* rhodium aluminide (RhAl) in Pm-3m, cobalt impurity atoms dissolved, Δμ_i ≤ 0 and vacancy E_f ≥ 0 as the only bounds on the rich limits, no limits from other compounds: optB86b-vdW on r2SCAN geometries (remark: the same calculation in r2SCAN missed its lab check; this route is in doubt) activation energy for Rh-vacancy-mediated diffusion at equilibrium under Rh-rich conditions, referenced to the most stable site 5.84 eV, equilibrium activation energy Q for diffusion via Rh vacancies in the Al-rich limit, measured from its lowest-energy site 3.31 eV